Formula, System, Functional, Remark, Result
amorphous InGaZnO4, "O atom (bonded to 2 In and 1 Ga at 1.92 to 2.12 Å), defect-free, quenched sample 6", LAK on r2SCAN geometries, such values missed their lab check; a learned potential made the glass, quadrupole coupling C_Q of ¹⁷O 5.03 MHz
glassy Ga₂O₃, "O atom (bonded to 3 Ga; 3.86 Å from the defect) at interstitial H (charge -1; as a hydroxyl; nearest metals Ga at 2.4 Å, Ga at 2.7 Å, Ga at 2.8 Å, Ga at 2.9 Å and Ga at 3.1 Å)", HSE06 on r2SCAN geometries, "such values missed their lab check; a learned potential made the glass; metals trap two of the electrons, and in HSE06 such forms are almost never as stable as charge +1; the sign means little, as η is near 1", quadrupole coupling C_Q of ¹⁷O -4.85 MHz
amorphous In-Ga-Zn oxide (In:Ga:Zn = 2:1:1), "O atom (bonded to 2 In, 1 Ga and 2 Zn; to 2 In, 1 Ga and 1 Zn without the defect; 1.79 Å from the defect) at an O vacancy (charge +2; the missing O was bonded to 1 In, 1 Ga and 2 Zn; nearest metals Zn at 1.9 Å, Ga at 2.0 Å, In at 2.0 Å, Zn at 2.7 Å and Zn at 3.7 Å)", HSE06 on r2SCAN geometries, such values missed their lab check; a learned potential made the glass; includes a lasting rearrangement of the glass, quadrupole coupling C_Q of ¹⁷O -3.83 MHz
a-In–Ga–Zn–O with cation ratio In:Ga:Zn = 3:1:1, "O atom (bonded to 2 In and 1 Ga; 3.45 Å from the defect) at interstitial H (charge -1; as a hydroxyl; nearest metals In at 2.7 Å, In at 2.8 Å, In at 2.9 Å, Ga at 2.9 Å and Zn at 3.1 Å)", LAK on r2SCAN geometries, "such values missed their lab check; a learned potential made the glass; it may ionize in a larger cell; metals trap two of the electrons, and in HSE06 such forms are almost never as stable as charge +1; includes a lasting rearrangement of the glass", quadrupole coupling C_Q of ¹⁷O 5.31 MHz
a-In–Ga–Zn–O with cation ratio In:Ga:Zn = 4:2:3, "O atom (bonded to 2 In and 2 Zn; 3.18 Å from the defect) at an O vacancy (charge 0; the missing O was bonded to 1 In, 1 Ga and 2 Zn; nearest metals Ga at 1.7 Å, Zn at 1.9 Å, Zn at 2.0 Å, In at 2.9 Å and Ga at 3.2 Å)", LAK on r2SCAN geometries, such values missed their lab check; a learned potential made the glass, quadrupole coupling C_Q of ¹⁷O 2.39 MHz
a-In–Ga–Zn–O with cation ratio In:Ga:Zn = 1:3:2, "O atom (bonded to 2 Ga and 1 Zn; 3.80 Å from the defect) at an O vacancy (charge +2; the missing O was bonded to 1 Ga and 2 Zn; nearest metals Zn at 2.4 Å, Zn at 2.6 Å, Ga at 2.8 Å, Ga at 3.4 Å and Ga at 3.4 Å)", HSE06 on r2SCAN geometries, such values missed their lab check; a learned potential made the glass, quadrupole coupling C_Q of ¹⁷O 4.04 MHz
amorphous In-Zn oxide (In:Zn = 2:1), "O atom (bonded to 1 In and 3 Zn; 3.61 Å from the defect) at an O vacancy holding two H (charge +2; as one H on metal and a hydroxyl; the missing O was bonded to 2 In and 2 Zn; nearest metals In at 2.0 Å, Zn at 2.1 Å, In at 2.7 Å, Zn at 3.3 Å and Zn at 3.4 Å)", DFT (r2SCAN), such values missed their lab check; a learned potential made the glass, quadrupole coupling C_Q of ¹⁷O 2.58 MHz; field-gradient asymmetry η 0.89
amorphous In-Ga-Zn oxide (In:Ga:Zn = 1:2:1), "O atom (bonded to 1 Ga and 2 Zn; 3.48 Å from the defect) at an O vacancy holding two H (charge 0; as two H on metals; the missing O was bonded to 1 In, 2 Ga and 1 Zn; nearest metals Zn at 1.9 Å, Ga at 2.0 Å, In at 2.2 Å, Ga at 3.0 Å and Ga at 3.2 Å)", LAK on r2SCAN geometries, such values missed their lab check; a learned potential made the glass; includes a lasting rearrangement of the glass, quadrupole coupling C_Q of ¹⁷O 3.24 MHz